Computed values

Within LDA, CdPbSeTe [R3m, rhombohedral] ([112̄0] axis strained uniaxially by -1.5%) is found to have a cell volume per atom of 26.6 Å³/atom.
PtSb₄ [Ccce, orthorhombic] was studied in PBEsol, where its average DOS within approximately ±0.2 eV of the Fermi level equals 0.580 states/eV per atom.
Within PBE, TiLi₂O₃ [C2/c, monoclinic] ((001)-plane biaxial strain: -2.4%, cell clamped out of plane) is found to have an E_strained − E_unstrained of 10.69 meV atom⁻¹ and a mean in-plane stress σ_∥ (positive = tensile) of -7.919 GPa.
rock-salt CdSe was studied in SCAN, where its incompressibility equals 76 GPa. When it is measured, the bulk modulus is 74 GPa (6-coordinate, high-pressure phase).